Computed values

PBEsol+SOC gives the Cr<sub>Mg</sub> defect in rock salt magnesium selenide (1 out of 16) a net spin moment of the cell of 4 μB, a largest spin moment on one atom of 3.597 μB and a largest orbital moment on one atom, in size of 0.006 μB.